DFT results

[PBE] FeTeS (space group P21/c, monoclinic) (remark: without LO-TO splitting): highest phonon wavenumber at q = 0 (without LO–TO splitting) = 336 cm-1
[vdW-DF-cx] TaNb2C3 (space group Immm), (001) surface, 4.8 Å film: work function φ = 4.14 eV
[HSE06@PBE] rock-salt YN (space group Fm-3m), (001) surface, 22.1 Å film: valence band maximum below the vacuum level = 3.95 eV
[LDA+SOC] platinum disulphide (space group P-3m1, trigonal), sheet, 2L: valence band maximum below the vacuum level = 5.70 eV
[HSE06@PBE] Bi3AlO6 (space group R3, rhombohedral): computed largest energy gap near the Fermi level = 3.444 eV, computed E_gap (HOMO-LUMO) = 3.444 eV
[r²SCAN] InAl3O6 (space group R3, rhombohedral), V(Al) (q = 0) (site 2 of 3), 40-atom host supercell: total spin magnetic moment of the cell = 3 Bohr magnetons, maximum site-projected spin moment = 0.377 Bohr magnetons
[PBE] iron(III) titanate(001) slab (space group Cmcm, orthorhombic), 5.1 Å thick (remark: not the ground state): surface energy per unit area = 0.56 J m-2
[HSE06@PBE] scheelite strontium tungsten oxide(001) slab (space group I41/a, tetragonal), 11.8 Å thick: valence band maximum below the vacuum level = 8.40 eV
[PBEsol] ScInGaAlO6 (space group R3, rhombohedral): mean atomic volume = 10.6 Å³ per atom
[PBE+D3(BJ)] lithium tetrachlorogallate (space group C2/m, monoclinic), sheet, 2L: computed band gap = 3.31 eV
[revTPSS] orthorhombic caesium lead bromide(010) slab (space group Pnma, orthorhombic), 6.8 Å thick: computed smallest valence-to-conduction band gap at the same k-point = 3.682 eV
[PBEsol] LaIn2ScO6 (space group R3, rhombohedral): average electron effective mass = 0.34 m₀